crystal, space group, case, method, remark, formation energy [eV]
hexagonal Ag₆InSn, P6̄m2, "neutral native tin interstitial, 24-atom cell, chemical potentials of the pure elements", DFT-HSE06, doubtful: it includes the strain energy of another functional's geometry, 3.20
hexagonal SrMgCu₂, P6₃/mmc, "neutral strontium vacancy defect, 32-atom cell, chemical potentials of the pure elements", r²SCAN+SOC, -, 2.58
monoclinic Nb₆O, C2/m, "neutral niobium vacancy defect (site 1 of 2), niobium-rich, 28 atoms/cell", PET-OMat-S (machine-learned potential), -, 2.32
tetragonal Sr₂MgAu₄Ge₃, P4̄m2, "neutral gold vacancy defect (site 3 of 3), 30-atom cell, chemical potentials of the pure elements", DFT (LDA), doubtful: it includes the strain energy of another functional's geometry, 1.62
NiAgCu2, P4/mmm, "neutral Cu vacancy, 32-atom cell, from the pure elements", DFT-r2SCAN, -, 1.15
NbWMo6, P4/mmm, "neutral Mo-on-Nb antisite, 32-atom cell, from the pure elements", PET-OMAD-S (machine-learned potential), -, 0.32
tetragonal Ca₂La₂Ru, P4/mmm, "neutral calcium vacancy defect (12-fold site), 30-atom cell, chemical potentials of the pure elements", DFT-HSE06, doubtful: it includes the strain energy of another functional's geometry, 0.84
Ta2W2SSe7, P3m1, "neutral Ta vacancy (site 2 of 2), 48-atom cell, from the pure elements", SevenNet-0 (machine-learned potential), doubtful: it includes the strain energy of another functional's geometry, 2.52
AlNbO4, P21212, "neutral O vacancy (next to 1 Al and 2 Nb), 24-atom cell, from the pure elements", DFT-r2SCAN, -, 6.69
In7PAsSb5, P1, "neutral In vacancy (site 2 of 7), 28-atom cell, from the pure elements", DFT-r2SCAN, -, 2.86
rhombohedral ZrNb₂N₃, R32, "neutral niobium vacancy defect (site 2 of 2), 48-atom cell, chemical potentials of the pure elements", DFT-r2SCAN, -, 1.05
trigonal ordered In₀.₅Al₀.₅P₀.₂₅As₀.₇₅, P3m1, "neutral arsenic antisite on the indium site (site 2 of 2), 32-atom cell, chemical potentials of the pure elements", BLYP, doubtful: it includes the strain energy of another functional's geometry, 1.36
rhombohedral Zn₇S₅SeTe, R3m, "neutral zinc vacancy defect (site 2 of 7), 42-atom cell, chemical potentials of the pure elements", MACE-MPA-0 (machine-learned potential), -, 2.27
tetragonal Pt₂PdZn₄, I4/mmm, "neutral palladium vacancy defect, 28-atom cell, chemical potentials of the pure elements", DFT-PBEsol, -, 0.91
Al4Hf2ZrC6, R-3m, "neutral H interstitial, 52-atom cell, from the pure elements", SG4, doubtful: it includes the strain energy of another functional's geometry, -0.21
triclinic In₃Al₃P₅As, P1, "neutral phosphorus vacancy defect (site 4 of 5), 24-atom cell, chemical potentials of the pure elements", DFT (LDA), doubtful: it includes the strain energy of another functional's geometry, 3.22
tetragonal CuGa₂Te₄, P4̄2m, "neutral tellurium vacancy defect, 28-atom cell, chemical potentials of the pure elements", DFT-PBEsol, -, 1.53
Ta2NbWCo8, P3m1, "neutral Co vacancy (site 1 of 4), 36-atom cell, from the pure elements", DFT-r2SCAN, -, 2.20
W5Mo2, R-3m, "neutral W-on-Mo antisite, 28-atom cell, W-rich", PET-OMat-S (machine-learned potential), -, 0.00
HfZr3Ta2N6, Cm, "neutral Zr vacancy (site 1 of 3), 36-atom cell, from the pure elements", DFT-HSE06, doubtful: it includes the strain energy of another functional's geometry, 2.46
Pb5S2Se3, C2/m, "neutral Cu interstitial, 30-atom cell, from the pure elements", WC, doubtful: it includes the strain energy of another functional's geometry, 1.12
rhombohedral ordered In₀.₂₅Al₀.₇₅P₀.₇₅Sb₀.₂₅, R3m, "neutral aluminum vacancy defect (next to 1 P and 3 Sb), 32-atom cell, chemical potentials of the pure elements", MACE-MPA-0 (machine-learned potential), -, 1.56
Mg2ZrPt3, P-3m1, "neutral Mg vacancy (site 1 of 3), 36-atom cell, from the pure elements", OFR2, doubtful: it includes the strain energy of another functional's geometry, 2.88
orthorhombic NpPd₅Al₂, Fmmm, "neutral palladium vacancy defect (12-fold site), 32-atom cell, chemical potentials of the pure elements", DFT-PBEsol, -, 2.00
trigonal Cd₃SSe₂, P3m1, "neutral selenium vacancy defect (site 3 of 4), 36-atom cell, chemical potentials of the pure elements", PET-MAD-S 1.6 (machine-learned potential), -, 3.11
hexagonal ZrWMo₂S₈, P6̄m2, "neutral sulfur vacancy defect (site 4 of 4), 36-atom cell, chemical potentials of the pure elements", DFT (LDA), doubtful: it includes the strain energy of another functional's geometry, 2.94
hexagonal Ta₂NbN₃, P6₃/mmc, "neutral tantalum vacancy defect, 48-atom cell, chemical potentials of the pure elements", PET-OMat-S (machine-learned potential), -, 1.91
triclinic Pb₅SnSSe₅, P1, "neutral sulfur antisite on the selenium site (site 3 of 5), 36-atom cell, chemical potentials of the pure elements", TM, doubtful: it includes the strain energy of another functional's geometry, -0.01
triclinic ordered Cd₀.₂Hg₀.₂Zn₀.₆Te, P1, "neutral native tellurium interstitial, 30-atom cell, chemical potentials of the pure elements", DFT (LDA), doubtful: it includes the strain energy of another functional's geometry, 1.66
tetragonal Pt₆AuGa, P4/mmm, "neutral platinum vacancy defect (next to 4 Au and 8 Pt), 32-atom cell, chemical potentials of the pure elements", AM05, doubtful: it includes the strain energy of another functional's geometry, 1.79
TaSn3S2Se6, P3m1, "neutral S-on-Se antisite (site 5 of 6), 36-atom cell, from the pure elements", SCAN+rVV10, doubtful: it includes the strain energy of another functional's geometry, -0.30
tetragonal Zr₃PbO₈, I4̄2m, "neutral native lead interstitial, 24-atom cell, chemical potentials of the pure elements", SevenNet-0+D3(BJ) (machine-learned potential), -, 4.32